First-principles data

a free-standing (100) film of 3 cation layers cut from tetragonal (P42/nmc) Hf0.5Zr0.5O2, indexed on a 3.6 × 3.6 × 5.2 Å cell, Hf and Zr in alternate planes, bare by one-shot HSE06 on r2SCAN+rVV10 orbitals and geometries (remark: not checked against measurements; the film left that phase as it relaxed, and what it became depends on the search; the k-mesh can miss a band edge) => ionization energy (IE) on the side with the higher vacuum energy 8.58 eV, calculated VBM–CBM gap (counting any surface states) 5.76 eV
T-phase (P42/nmc) HfO2 (112) film with 8 layers of metal ions and vacuum on both sides, indexed on a 3.6 × 3.6 × 5.2 Å cell, at +3% biaxial strain, bare by HSE06 on r2SCAN+rVV10 geometries (remark: not checked against measurements; it may have no barrier to the lower form; only metastable; the k-mesh can miss a band edge) => E_vac − E_VBM averaged over both surfaces 6.62 eV, χ (mean of both faces) 1.52 eV, calculated VBM–CBM gap (counting any surface states) 5.10 eV
T-phase (P42/nmc) ZrO2 (100) film with 8 layers of metal ions and vacuum on both sides, indexed on a 3.6 × 3.6 × 5.2 Å cell, with 1 NH3 taken up on each face per 37 Å² cell by r2SCAN+rVV10 (remark: the same calculation in HSE06 missed its lab check; it may have no barrier to the lower form; sensitive to the arrangement of H; only metastable; the k-mesh can miss a band edge) => ionisation energy I from bulk Ev (mean of top and bottom faces) 6.33 eV